DFT results

## PdMoTi2 (Fm-3m), neutral N interstitial, 32 atoms/cell
r²SCAN results
largest shift of a host atom: 0.442 Å

## LaCa3Ge2 (Pmc21), (110) surface, 8.5-Å-thick slab
r²SCAN results
work function: 3.12 eV

## NaRb2P (P63/mmc), (10-10) surface, 18.2-Å-thick slab
BLYP results
surface energy: 0.36 J/m²

## PbSnSSe (R3m), (11-20) surface, 8.4 Å film
HSE06 results
remark: doubtful: the cells may differ in a second way, such as a distortion that only some of them made, so their differences needn't come from the stated change
ionization potential: 4.65 eV

## Ta2LuYO8 (C2), neutral O vacancy (site 4 of 4), supercell size: 24 atoms, reference: pure elements
GGA-PBEsol results
formation energy: 6.47 eV

## In7Ag4Au (Amm2)
r²SCAN results
lattice constant a: 5.712 Å
lattice constant b: 9.970 Å
lattice constant c: 9.305 Å

## CsIBr2 (R-3m)
r²SCAN results
remark: doubtful
hole mass (harmonic mean over directions): 1.449 m_e

## HgSr2AsSb (Cmc21), (100) surface, 4.6-Å-thick slab
r2SCAN+D3(BJ) results
theoretical band gap: 0.42 eV